crystal & space group & system & method & remark & result & experiment \\
\hline
cubic PbSn & Pm$\bar{3}$m, No. 221 & - & r2SCAN+rVV10 & - & volume 28.5 Å³/atom & - \\
tetragonal Hg$_4$STe$_3$ & P$\bar{4}$m2, No. 115 & - & PET-MAD-S 1.6 (machine-learned potential) & - & lowest optical phonon at the zone centre (negative if imaginary) 16.80 cm⁻¹ & - \\
orthorhombic RuTaW & Amm2, No. 38 & - & MACE-MPA-0 (machine-learned potential) & - & lowest optical phonon at the zone centre (negative if imaginary) 57.57 cm⁻¹ & - \\
orthorhombic CaSi$_6$ & Cmcm, No. 63 & - & PET-OMat-S (machine-learned potential) & without LO-TO splitting & highest zone-center phonon 442 cm-1 & - \\
tetragonal InS & I4/mcm, No. 140 & - & DFT-LDA & - & lowest optical phonon at the zone centre (negative if imaginary) -64.37 cm⁻¹ & - \\
tetragonal HfO$_4$Zr & I$\bar{4}$m2, No. 119 & - & r2SCAN+D3(BJ)-ATM & - & static dielectric constant 13.7 & Hf0.5Zr0.5O2 (alloy, Pca21): static permittivity = 33.66 (at 100 kHz, 12 nm ALD ferroelectric film between TiN electrodes, annealed at 500 °C, from butterfly-shaped voltage sweep, capacitance-voltage) \\
CaHI & - & freestanding sheet & r2SCAN+D3(BJ)-ATM+SOC & - & electron affinity 2.46 eV & - \\
ThCr2Si2-type As$_2$BaRu$_2$ & - & - & MACE-MPA-0 (machine-learned potential) & - & volume 22.0 Å³/atom & - \\
rhombohedral Li$_8$O$_6$Pb & R$\bar{3}$, No. 148 & +4.5% shear, axes [1$\bar{1}$00] and [0001] & PET-MAD-S 1.6 (machine-learned potential) & - & energy relative to the unstrained cell 3.412 meV/atom; shear stress 2.714 GPa & - \\
NiP2TiSe6 & C2 & - & rev-vdW-DF2 & - & density 4.708 g/cm³; mean distance to the nearest neighbour 2.279 Å; lattice constant a 6.174 Å; lattice constant b 10.99 Å; lattice constant c 6.918 Å; β of the conventional cell 105.2 ° & - \\
hexagonal SnReSe4 & P-6m2 & +0.8% biaxial strain in the (0001) plane & rev-vdW-DF2 & - & lattice constant a 3.614 Å; lattice constant c 12.29 Å; density 7.415 g/cm³; mean distance to the nearest neighbour 2.655 Å; shortest distance from Re to its first shell of neighbours 2.574 Å; longest distance from Re to its first shell of neighbours 2.574 Å & - \\
RuPtS4 & Cmmm & at 3 GPa & DFT (PBEsol) & - & density of states within about 0.2 eV of the Fermi level 0.865 states/eV per atom & - \\
trigonal CdSb$_2$Sn & P3m1, No. 156 & ε_[0001] = +1%, uniaxial & DFT (PBEsol) & - & lattice constant a 4.586 Å; lattice constant c 7.544 Å; density 5.737 g/cm³; mean distance to the nearest neighbour 2.786 Å; shortest distance from Cd to its first shell of neighbours 2.725 Å; longest distance from Cd to its first shell of neighbours 2.899 Å & - \\
rhombohedral SbTe$_2$Tl & R$\bar{3}$m, No. 166 & - & DFT (PBE) & - & bulk modulus 30 GPa & - \\
triclinic Hf$_3$N$_6$Ti$_2$Zr & P$\bar{1}$, No. 2 & ε$_{biax}$ = +0.8% in the (001) plane & DFT (PBEsol) & doubtful: it relaxed to a cell whose proportions differ from the given one's by over 8% & volume 10.9 Å³/atom & - \\
orthorhombic C$_2$Nb$_3$ & Pnma, No. 62 & - & DFT-LDA & - & density of states within about 0.4 eV of the Fermi level 0.496 states/eV per atom & - \\
orthorhombic As$_3$Mn$_4$Na$_4$P & Pmm2, No. 25 & ferromagnetic (100) planes stacked antiferromagnetically & HSEsol & - & computed band gap 1.39 eV & - \\
tetragonal HgKO$_2$Rb & I4mm, No. 107 & ε_[001] = -1.2%, uniaxial & PET-OMAD-S+D3(BJ) (machine-learned potential) & - & energy relative to the unstrained cell 0.680 meV/atom; uniaxial stress, positive in tension -0.865 GPa & - \\
hexagonal NTa & P6$_3$mc, No. 186 & - & DFT (PBEsol) & - & lowest optical phonon at the zone centre (negative if imaginary) 79.90 cm⁻¹ & - \\
Li3Ge & Fm-3m & - & revPBE+D3(BJ) & - & lowest optical phonon at the zone centre (negative if imaginary) 268.3 cm⁻¹ & - \\
rhombohedral MgSSnTe & R3m, No. 160 & ε$_{biax}$ = -1.5% in the (0001) plane & r2SCAN+rVV10 & - & energy relative to the unstrained cell 3.254 meV/atom; mean in-plane stress, positive in tension -1.388 GPa & - \\
orthorhombic N$_3$TiZr$_2$ & Immm, No. 71 & - & DFT (PBEsol) & - & volume 11.1 Å³/atom & - \\
LiMnCu2F7 & P-1 & - & PBE+U & - & volume 12.8 Å³/atom & - \\
tetragonal MnO$_4$Sr$_2$ & I4/mmm, No. 139 & - & r2SCAN meta-GGA & - & hole mass (harmonic mean over directions) 2.244 m_e; largest spin moment on one atom 2.732 μB & ordered moment = 2.42 μB (K2NiF4 type, for Mn, along c, neutron diffraction) \\